Simulation summary

Within r²SCAN, a random substitutional alloy of MgTaBiO6 (space group P4_2/mnm, no. 136) is found to have a volume of 12 Å3/atom.
Within r²SCAN, RhV2C (space group P6_3/mmc, no. 194) is found to have a volume of 11 Å3/atom.
Within r²SCAN, V4SiC2 (space group Cmcm, no. 63) is found to have a volume of 11 Å3/atom.
Within r²SCAN, a random substitutional alloy of LuNb0.65Ta0.35O4 (space group C2/c, no. 15) is found to have a volume of 12 Å3/atom.